First-principles data

formula & case & functional & mean length of its Mo-Mo bonds to the surface before the kick [Å] & mean d_Mo-N to the surface prior to the kick [Å] & Bader partial charge on the recoil molybdenum atom before it is kicked [e] & average Bader charge on the bonded Mo neighbours prior to recoil [e] & average Bader charge on the bonded N neighbours prior to recoil [e] \\
\hline
(100) surface of molybdenum, initially bare, with 2.5 nitrogen atoms added per square nanometer & recoil ejection of Mo from the surface, kick along the outward normal to the Mo atom, which has 9 Mo-Mo and 2 Mo-N bonds to the surface and lies 0.47 Å below the highest atom, 0.79 nm² cell at 0 K & r2SCAN meta-GGA & 2.90 & 2.27 & 0.43 & 0.17 & -1.32 \\